Computed values

crystal; space group; case; method; result
Ga2InAlS6; R3; -; PET-OMat-S (machine-learned potential); "transverse speed of sound in a polycrystal 2.502 km/s; elastic Debye temperature 311.6 K"
SnSi2CGe2; P3m1; (11-20) surface, 7.6 Å film; HSEsol; theoretical band gap 0.45 eV
NbHfN2; Pmmn; -; GGA-PBEsol; volume 10.9 Å³ per atom
MoSi2-type Ti2Zn; I4/mmm; (110) surface, 4.3 Å film; GGA-PBE; "mean distance to the nearest neighbour 2.663 Å; distance between the film's outermost nuclei 2.424 Å; shortest distance between two atoms 2.625 Å"